{"formula": "copper nickel oxide (CuNi3O6)", "sg": "Cmmm, No. 65", "xc": "r2SCAN+U", "electrons per atom (filled shells, Cu 3d)": 9.2, "band centre from the Fermi level (filled shells, Cu 3d) [eV]": -3.51, "electrons per atom (filled shells, Ni 3d)": 8.1, "band centre from the Fermi level (filled shells, Ni 3d) [eV]": -3.59, "electrons per atom (filled shells, O 2p)": 4.9, "band centre from the Fermi level (filled shells, O 2p) [eV]": -3.86}
{"formula": "Y2Pd5In intermetallic", "sg": "I4mm, No. 107", "xc": "r2SCAN", "volume [Å³/atom]": 18.4}
{"formula": "Zr2Cu2GeSiAs2", "sg": "P-4m2, No. 115", "xc": "r2SCAN", "absorption of a small sphere in water (400 to 700 nm) [μm²/μm³]": 12, "absorption of a small sphere in water (700 to 1350 nm) [μm²/μm³]": 5.0}
{"formula": "TiPt9In2 intermetallic", "sg": "P4/mmm, No. 123", "xc": "r2SCAN", "plasma frequency [eV]": 3.38, "rms Fermi velocity [×10⁵ m/s]": 3.42, "resistivity times mean free path [×10⁻¹⁶ Ω m²]": 16.4, "lowest plasma frequency [eV]": 3.00, "highest plasma frequency [eV]": 3.55, "resistivity times mean free path along best axis [×10⁻¹⁶ Ω m²]": 14.9}